Simulation summary

Formula  Case  Theory  Remark  Segregation energy from the same sort of site in bulk NiAl (negative if bound) (most stable site) [eV]
interstitial boron impurity at a Σ5 [001](210) symmetric tilt boundary in NiAl (CsCl structure)  1.36 solutes per nm² of boundary  r2SCAN meta-GGA  not checked against measurements  -3.28